DFT results

r²SCAN run on brezinaite (Cr3S4) (space group C2/m), (100) surface finished: work function = 5.93 eV
r²SCAN run on (0001)-oriented Ti₂Re surface (space group P-3m1) finished: work function = 3.57 eV
r²SCAN run on (013)-oriented MgFeCo surface (space group Imma) finished: work function = 3.92 eV
r²SCAN run on Pd4AuB (space group C2/m), (31-2) surface finished: work function = 5.04 eV
r²SCAN run on (010)-oriented Hf₅ZrN₅ surface (space group C2/m) finished: work function = 2.73 eV
r²SCAN run on (001)-oriented CaIrIn₄ surface (space group Pmma) finished: work function = 3.45 eV
r²SCAN run on (100)-oriented Nb₄CoSi surface (space group P4/mcc), nonmagnetic calculation finished: work function = 4.31 eV
r²SCAN+D4 run on (0001)-oriented HfBr surface (space group R-3m) finished: work function = 2.99 eV
r²SCAN run on (40-1)-oriented In₃Se₂S₂ surface (space group C2/m) finished: work function = 4.33 eV
r²SCAN run on (10-10)-oriented Zr₂InN MAX phase surface finished: work function = 3.68 eV
r²SCAN+rVV10 run on (0001)-oriented Bi₃OTe₃ surface (space group P6₃/m) finished: work function = 4.14 eV
r²SCAN run on Hf5ZnSb3 (space group P63/mcm), (11-20) surface finished: work function = 3.76 eV
r²SCAN+rVV10 run on (110)-oriented PdGe₂ surface (space group Pnnm) finished: work function = 4.49 eV
r²SCAN run on (210)-oriented DyGa₃ surface (space group Pm-3m) finished: work function = 3.34 eV
r²SCAN run on (40-1)-oriented Ti₆CSe₂ surface (space group C2/m) finished: work function = 3.87 eV
r²SCAN run on (010)-oriented LiMg₂Ag₂ surface (space group Cmcm) finished: work function = 3.19 eV